Simulation summary

We ran LAK on r2SCAN geometries on a Zn atom (bonded to 4 O; 2.45 Å from the defect) at an O vacancy holding one H (charge +1; as H on metal; the missing O was bonded to 1 In, 1 Ga and 2 Zn; nearest metals Ga at 1.9 Å, In at 2.2 Å, Zn at 2.3 Å, Zn at 2.5 Å and Zn at 3.6 Å) in amorphous InGaZnO4 (cooled at 270 K/ps) (remark: such values missed their lab check; a learned potential made the glass; includes a lasting rearrangement of the glass; the sign means little, as η is near 1) and found that its ⁶⁷Zn NMR quadrupolar coupling parameter C_Q is 21.4 MHz.